Computed values

LaSn6Y (space group Fm-3m) | r²SCAN | density: 7.28 g/cm³ | energy above competing phases: 46 meV/atom | cohesive energy: 3.93 eV/atom | states at Fermi level: 0.68 per eV per atom
Rb3AuSe2 (space group R-3c) | r2SCAN+rVV10 | density: 4.43 g/cm³ | energy above competing phases: -45 meV/atom | cohesive energy: 3.04 eV/atom
Ba8O24Sb4Sn3 (space group Cmmm) | r²SCAN | density: 6.87 g/cm³ | energy above competing phases: 15 meV/atom | cohesive energy: 5.04 eV/atom
CdSn3Se7 (space group R-3) | r2SCAN+rVV10 | density: 5.81 g/cm³ | cohesive energy: 3.25 eV/atom
Cu2In2O5 (space group Pna21) | r2SCAN+U+rVV10 | density: 6.84 g/cm³ | energy above competing phases: 10 meV/atom
Ag3AuBi3Cr16NaO56 (space group I4) | r²SCAN | density: 4.13 g/cm³ | energy above competing phases: 6 meV/atom | cohesive energy: 4.52 eV/atom
C8N7PtTa8W8 (space group P-6m2) | r²SCAN | density: 15.67 g/cm³ | energy above competing phases: 46 meV/atom | cohesive energy: 7.78 eV/atom | states at Fermi level: 0.20 per eV per atom
AlPS4 (space group P21/c) | r2SCAN+rVV10 | density: 2.12 g/cm³ | energy above competing phases: 28 meV/atom | cohesive energy: 3.92 eV/atom
CaMg14PbTe16 (space group Pmm2) | r²SCAN | density: 3.88 g/cm³ | energy above competing phases: 48 meV/atom | cohesive energy: 3.07 eV/atom
MgNi4Sc3 (space group R-3m) | r²SCAN | density: 5.39 g/cm³ | energy above competing phases: 28 meV/atom | states at Fermi level: 0.63 per eV per atom
PbSb2O6-type O6Sb2Sr (space group P-31m) | r²SCAN | density: 5.42 g/cm³ | energy above competing phases: -104 meV/atom | cohesive energy: 4.74 eV/atom
Bi2C6Ga2Hf7HgTa2 (space group R-3m) | r2SCAN+rVV10 | density: 12.28 g/cm³ | energy above competing phases: 22 meV/atom | cohesive energy: 6.87 eV/atom | states at Fermi level: 0.30 per eV per atom
Ag2Hg2SiSe3S2 (space group P21) | r²SCAN | density: 6.29 g/cm³ | energy above competing phases: 32 meV/atom | cohesive energy: 2.83 eV/atom
HgPb26Se27 (space group Fm-3m), spin-restricted | HSEsol | density: 8.48 g/cm³
CdGeIn2N4 (space group I-4) | r²SCAN | density: 6.82 g/cm³ | energy above competing phases: 44 meV/atom | cohesive energy: 3.67 eV/atom
Ti4AlB5 (space group Cmcm) | LDA | density: 4.58 g/cm³ | energy above competing phases: 22 meV/atom | states at Fermi level: 0.32 per eV per atom
Ag3In4O8 (space group P2/m) | r²SCAN | density: 6.51 g/cm³ | energy above competing phases: 109 meV/atom | states at Fermi level: 0.45 per eV per atom
Nb2Se (space group C2/m) | r²SCAN | density: 7.01 g/cm³ | energy above competing phases: 8 meV/atom | cohesive energy: 5.74 eV/atom | states at Fermi level: 0.56 per eV per atom
Co2Ge3Sm3 (space group Cmcm) | r²SCAN | density: 8.12 g/cm³ | energy above competing phases: 45 meV/atom | states at Fermi level: 0.33 per eV per atom
HfTi3PtB7 (space group P-3m1) | r²SCAN | density: 8.38 g/cm³ | energy above competing phases: 77 meV/atom | cohesive energy: 6.83 eV/atom | states at Fermi level: 0.13 per eV per atom
clinopyroxene GeMgO3 (space group C2/c) | r²SCAN | density: 4.43 g/cm³ | energy above competing phases: -8 meV/atom | cohesive energy: 5.17 eV/atom; vs expt.: GeMgO3 (ilmenite, R-3): density = 4.97 g/cm³
ScGaTe3 (space group R3m) | r2SCAN+rVV10 | density: 5.30 g/cm³ | energy above competing phases: 24 meV/atom | cohesive energy: 3.82 eV/atom
Ag2CdSiO4 (space group Pc) | r2SCAN+rVV10 | density: 6.32 g/cm³ | energy above competing phases: 52 meV/atom | cohesive energy: 4.49 eV/atom
Br2Cl7H4K11O24Pt4S8 (space group P1), spin-restricted | r²SCAN | density: 3.30 g/cm³ | cohesive energy: 3.92 eV/atom